| Crystal | Space group | Case | Method | Remark | Result |
|---|---|---|---|---|---|
| anti-K2NiF4-type Bi$_{2}$Ca$_{4}$O | - | -1.5% uniaxial strain along [001] | DFT (PBEsol) | without LO-TO splitting | highest Γ-point phonon frequency 314 cm-1 |
| In2GaAlS6 | P-6m2 | - | DFT (r2SCAN) | - | CBM effective mass 0.16 m0 |